formula, system, theory, remark, transition level above valence band of amorphous InGaZnO4 (+2/0) [eV]
V_O with 2 added H near the a-SiO₂/a-InGaZnO₄ interface, 5.6 Å from interface 2 on the amorphous SiO₂ side, HSE06, one site in one model; a metastable level; this method missed its lab check, 1.71